DFT results

the gas-phase dissociative electron attachment e⁻ + As(NMe2)2 → As(NMe2) + NMe2⁻
functional: CCSD(T)//ωB97X-D3(BJ)
remark: not checked against measurements; a ground state's spin is unsure
0 K thermochemical limit for the reaction: 1.87 eV

ion-pair process e⁻ + (SiF3)2O → [SiF3O]⁻ + [SiF3]⁺ + e⁻ (gas phase), parent molecule: hexafluorodisiloxane
functional: r2SCAN-D4//ωB97X-D3(BJ)
remark: not checked against measurements
0 K thermochemical limit for the reaction: 11.12 eV

dissociative (e,2e) reaction of gas-phase GeCl3(NSi2H6) leading to neutral GeCl3 and structurally rearranged NSi2H6⁺
functional: B2GP-PLYP-D3(BJ)//ωB97X-D3(BJ)
remark: not checked against measurements
0 K thermochemical limit for the reaction: 9.68 eV

O⁻ + CoCl2⁺ ion-pair channel of gas-phase CoOCl2 under electron impact
functional: r2SCAN-D4//ωB97X-D3(BJ)
remark: not checked against measurements
0 K thermochemical limit for the reaction: 11.35 eV

Cl⁻ production by DEA to gas-phase BCl2(NH2) with BCl(NH2) as the neutral fragment
functional: PBE0-D3(BJ)//ωB97X-D3(BJ)
remark: not checked against measurements
0 K thermochemical limit for the reaction: 1.58 eV

gas-phase dissociative ionization e⁻ + YH(OMe)2 → Y(OMe)2 + H⁺ + 2 e⁻
functional: r2SCAN-D4//ωB97X-D3(BJ)
remark: not checked against measurements
0 K thermochemical limit for the reaction: 16.41 eV

gas-phase dissociative ionization e⁻ + Cu(acac)(NH3) → Cu(acac) + NH3⁺ + 2 e⁻, acac: acetylacetonato
functional: r2SCAN-D4//ωB97X-D3(BJ)
remark: not checked against measurements
0 K thermochemical limit for the reaction: 11.25 eV

gas-phase dissociative electron attachment e⁻ + SnH2Ph → SnH2 + Ph⁻
functional: CCSD(T)//ωB97X-D3(BJ)
remark: not checked against measurements
0 K thermochemical limit for the reaction: 1.07 eV